Simulation summary

Crystal, Space group, System, Method, Magnetization M [μB per atom]
orthorhombic FeCo3, Pmmm, -, DFT (LDA), 1.84
1T-VTe2, -, "+3% uniaxial strain along [0001], other dimensions held", PBE+D3(BJ), 0.26